Simulation summary

At the r2SCAN+rVV10 level, YAg2 (space group I4/mmm) shows a shear modulus μ of 34 GPa and a tensile modulus of 90 GPa. According to r2SCAN+rVV10, Rh2Zr4Te13 (space group C2/m) has a shear modulus μ of 13 GPa and a tensile modulus of 33 GPa. At the DFT (r2SCAN) level, Gd6NiTe2 (space group P-62m) shows a shear modulus μ of 25 GPa and a tensile modulus of 66 GPa. At the DFT (r2SCAN) level, Co2CrGa (space group Fm-3m) shows a shear modulus μ of 94 GPa and a tensile modulus of 247 GPa. At the r2SCAN+rVV10 level, Cs2Y2Sb2Se9 (space group C2/m) shows a shear modulus μ of 13 GPa and a tensile modulus of 34 GPa. According to DFT (r2SCAN), YFe4P2 (space group P4_2/mnm) has a shear modulus μ of 64 GPa and a tensile modulus of 167 GPa. At the r2SCAN+rVV10 level, MoPd4 (space group R-3m) shows a shear modulus μ of 57 GPa and a tensile modulus of 158 GPa. According to r2SCAN+rVV10, SrCd2Cl6 (space group Pbcn) has a shear modulus μ of 14 GPa and a tensile modulus of 38 GPa.